Calculated properties

Formula	Space group	System	Theory	Remark	Result	measured
CuBa2O2Se	P4/mmm, #123	-	GGA-PBE	-	lattice constant a 4.063 Å; lattice constant c 7.571 Å	-
C15b Ni5Zr	-	Au on the Ni site (16-fold site), 1 out of 20	RPBE	doubtful	density of states within about 0.4 eV of the Fermi level 1.002 states/eV per atom; spin polarisation near the Fermi level -13.39 %	-
C15 Rh2Y	-	neutral Rh-on-Y antisite, supercell size: 24 atoms	GGA-PBEsol	-	mean outward shift of the defect site's first shell of neighbours -0.071 Å; largest shift of a host atom 0.241 Å	-
polar orthorhombic ZrO2	-	(100) surface plane, thickness t = 7.9 Å	HSE06@PBE	doubtful: the cells may differ in a second way, such as a distortion that only some of them made, so their differences needn't come from the stated change	calculated band gap 5.5 eV	bulk ZrO2 (phase not stated): band gap = 5.8 eV
B1 CdO	-	Al on the Cd site, 1 out of 16	r²SCAN	-	density of states within about 0.4 eV of the Fermi level 0.040 states/eV per atom	-
Al2In3As4Sb	R3m, #160	(11-20) surface plane, thickness t = 4.3 Å	GGA-PBE	-	electron affinity 3.7 eV	-
TaNbSb2	Imm2	-	LDA	-	formation energy -0.1 eV per atom	-
GaIn2SbAs2	P3m1, #156	(11-20) surface plane, thickness t = 8.8 Å	revPBE+D3(BJ)	-	ionization energy 4.7 eV	-
α-AgF2	-	free-standing 2D crystal, 1-layer	PBE+D3(BJ)	-	density of states within about 0.2 eV of the Fermi level 0.860 states/eV per atom	-
anatase-type SnO2	-	(001) surface plane, thickness t = 10.4 Å	LAK	-	electron affinity 6.4 eV	SnO2 (P42/mnm): electron affinity = 4.8 eV
MgAu2PbSn2	R3m	(11-20) surface, 6.9 Å film	r²SCAN	doubtful	density of states within about 0.2 eV of the Fermi level 0.414 states/eV per atom	-
TaZrC2	P4/mmm, #123	-	WC	doubtful	density of states within about 0.4 eV of the Fermi level 0.285 states/eV per atom	-
TaSi2	P3212, #153	neutral N in an interstitial position, supercell size: 27 atoms	GGA-PBE	-	density of states within about 0.4 eV of the Fermi level 0.278 states/eV per atom	-
ZnCdSSe	P3m1, #156	(11-20) surface plane, thickness t = 4.1 Å	PBE0@PBE	-	ionization energy 7.2 eV	-
MoTiN2	P-6m2, #187	(11-20) surface plane, thickness t = 8.5 Å	GGA-PBE	-	work function 4.0 eV	-
GeSiN2O	P21, #4	-	SevenNet-l3i5 (machine-learned potential)	-	formation energy -1.1 eV per atom	-